At the r²SCAN level, brittle cleavage on a (111) plane containing an interstitial hydrogen layer in aluminum [Fm-3m] (14.52 H per nm² or 1 per primitive cell of the plane, neutral cell, cut between atomic planes 2.30 Å apart) (remark: the guests by themselves already part the crystal) shows a change in relaxed ideal work of fracture per H atom (energy at the new surface minus that in the bulk, negative if embrittling) of -0.36 eV and a change in relaxed work of separation ΔW_sep/W_sep,0 relative to the pure crystal of -44.2 %.

According to r²SCAN, brittle cleavage on a (111) plane containing an interstitial hydrogen layer in platinum [Fm-3m] (3.72 H per nm² or 1 per 4 primitive cells of the plane, neutral cell, cut between atomic planes 2.27 Å apart) (remark: a lower, probably false magnetic state was set aside) has a change in relaxed ideal work of fracture per H atom (energy at the new surface minus that in the bulk, negative if embrittling) of -1.19 eV and a change in relaxed work of separation ΔW_sep/W_sep,0 relative to the pure crystal of -20.8 %.